We ran HISS on a near-interface O vacancy complexed with 2 H atoms for HfO₂/SiO₂ on Si₀.₇₅Ge₀.₂₅(001) strained to Si (0.9 Å from SiO₂/Si₀.₇₅Ge₀.₂₅ interface 1 on the upper (001) face of Si₀.₇₅Ge₀.₂₅, within the amorphous SiO₂) (remark: one site in one model; not checked against measurements) and found that its binding energy against dissociation into 2 free H atoms (positive = bound), with charge 0 conserved is 6.00 eV, its binding energy relative to 2 free H atoms (positive if bound), Fermi level at the VBM of Si₀.₇₅Ge₀.₂₅ is 6.00 eV, its Eb(2 H), free-atom reference, positive if bound, EF = E_VBM + Eg/2 of Si₀.₇₅Ge₀.₂₅ is 6.00 eV and its binding energy relative to 2 atomic H (positive if bound), EF = E_VBM + Eg of Si₀.₇₅Ge₀.₂₅ is 6.00 eV.